Calculated properties

r2SCAN+rVV10 predicts that Fm-3m NbN(100) on Pbca ZnSb(001) has a shortest interatomic distance across the interface of 2.21 angstrom and an interface dipole potential step ΔV of -1.24 eV. r2SCAN+rVV10 gives Fm-3m TiN(100) on Pnma Ca2Ge(100) a shortest interatomic distance across the interface of 2.45 angstrom and an interface dipole potential step ΔV of 0.375 eV.